Calculated properties

MoVTa4 in #139
functional: optB88-vdW
calculated band gap Eg: 0.00 eV

Cu6Cs2S2TeSe in #8
functional: DFT-HSE06
remark: doubtful: it relaxed to a cell whose proportions differ from the given one's by over 8%
calculated band gap Eg: 2.78 eV

RhNiP in P4/nmm, (100) surface, 6.9 Å film
functional: DFT-HSE06
calculated band gap Eg: 0.00 eV

PtIr2, film with its surfaces parallel to the (010) planes, about 12 Å thick
functional: DFT-HSE06
calculated band gap Eg: 0.00 eV

CdMgSTe in #123
functional: HSEsol+SOC
calculated band gap Eg: 0.00 eV

FeMnB2 in #38, (0 1 0)-oriented surface, 7.2 Å film
functional: r2SCAN+rVV10
calculated band gap Eg: 0.00 eV

CdMgS2 in #115, (1 0 0)-oriented surface, 18.3 Å film
functional: HISS
calculated band gap Eg: 3.54 eV

Cu5Pd2Rh in #139
functional: DFT-r2SCAN
calculated band gap Eg: 0.00 eV

HfNb2Si2 in P4/mbm, (100) surface, 13.6 Å film
functional: DFT-HSE06
calculated band gap Eg: 0.00 eV

InCuPd2Sc4 in #166, (10-10)-oriented surface, 4.1 Å film
functional: DFT-HSE06
calculated band gap Eg: 0.00 eV

Ga4NiRu2La in #166, (10-10)-oriented surface, 3.6 Å film
functional: DFT-HSE06
calculated band gap Eg: 0.00 eV

Al2Ti2Hf in #127, (1 0 0)-oriented surface, 7.4 Å film
functional: DFT-r2SCAN
calculated band gap Eg: 0.00 eV